DFT results

At the GGA-PBEsol level, the (010) surface of Ta3MoAs3P (Cm) (5.0 Å film) shows an electronic density of states near the Fermi level (within about 0.2 eV) of 0.593 states/eV per atom. At the GGA-PBEsol level, Hf2CrSi2 (P4/mbm) shows an electronic density of states near the Fermi level (within about 0.2 eV) of 0.494 states/eV per atom. According to LDA, a (101) film of Ti2Ni (about 14 Å thick ({310} on the underlying cubic axes), with Sc for the outermost Ti) has an electronic density of states near the Fermi level (within about 0.2 eV) of 0.936 states/eV per atom. At the optB86b-vdW level, the (100) surface of ZrNbN (P4/nmm, no. 129) (film thickness 8.2 Å) shows an electronic density of states near the Fermi level (within about 0.2 eV) of 0.741 states/eV per atom.